Simulation summary

rhombohedral K3B9C19N4 (R3m); DFT-r2SCAN; density 1.91 g cm⁻³; formation energy ΔEcp relative to the most competing phases 67 meV atom⁻¹; E_coh per atom 6.71 eV per atom; DOS(EF) 0.16 per eV per atom
cubic V15CuC16 (Im-3m), NM calculation; DFT-r2SCAN; density 5.92 g cm⁻³; E_coh per atom 6.49 eV per atom; DOS(EF) 0.666 per eV per atom
rhombohedral GdMg7Hg24PTe31 (R3m); r²SCAN+rVV10; density 6.90 g cm⁻³; formation energy ΔEcp relative to the most competing phases 36 meV atom⁻¹; E_coh per atom 2.18 eV per atom
tetragonal NaCaGd2AlTiO8 (P-42_1m); DFT-r2SCAN; density 5.71 g cm⁻³; E_coh per atom 6.36 eV per atom
monoclinic Pb4Mg2Nb3SbO20 (Pc); DFT-r2SCAN; density 7.26 g cm⁻³; formation energy ΔEcp relative to the most competing phases 23 meV atom⁻¹; E_coh per atom 5.09 eV per atom
cubic AlGe7 (P-43m); DFT-r2SCAN; density 4.79 g cm⁻³; formation energy ΔEcp relative to the most competing phases 59 meV atom⁻¹; E_coh per atom 3.78 eV per atom; DOS(EF) 0.30 per eV per atom
CuBe2AlO4 (R-3m); r²SCAN+U; density 4.31 g cm⁻³
orthorhombic TiRu2O6 (Cmmm); DFT-r2SCAN; density 6.07 g cm⁻³; E_coh per atom 5.69 eV per atom; DOS(EF) 0.305 per eV per atom
monoclinic MnV2O7 (P2_1); r²SCAN+U; density 3.15 g cm⁻³; formation energy ΔEcp relative to the most competing phases 48 meV atom⁻¹
tetragonal Si41C39 (P-4); DFT-r2SCAN; density 3.19 g cm⁻³; formation energy ΔEcp relative to the most competing phases 44 meV atom⁻¹; E_coh per atom 6.35 eV per atom
tetragonal InTe2 (I4/mcm); r²SCAN+rVV10; density 6.63 g cm⁻³; formation energy ΔEcp relative to the most competing phases 234 meV atom⁻¹; E_coh per atom 2.67 eV per atom; DOS(EF) 0.74 per eV per atom
tetragonal SrCuSF (P4/nmm); DFT-r2SCAN; density 5.02 g cm⁻³; formation energy ΔEcp relative to the most competing phases -17 meV atom⁻¹; E_coh per atom 4.68 eV per atom
monoclinic W3TeSe5 (Cm); r²SCAN+rVV10; density 9.15 g cm⁻³; E_coh per atom 5.09 eV per atom
monoclinic zinc titanium nitride (P2_1); r²SCAN+rVV10; density 4.92 g cm⁻³; formation energy ΔEcp relative to the most competing phases 39 meV atom⁻¹; E_coh per atom 5.11 eV per atom
monoclinic CaNi8Zn14 (C2/m); DFT-r2SCAN; density 7.48 g cm⁻³; E_coh per atom 2.78 eV per atom; DOS(EF) 0.382 per eV per atom
orthorhombic BaAl2O(BO3)2 (Cmcm); DFT-r2SCAN; density 3.32 g cm⁻³; formation energy ΔEcp relative to the most competing phases 67 meV atom⁻¹; E_coh per atom 6.47 eV per atom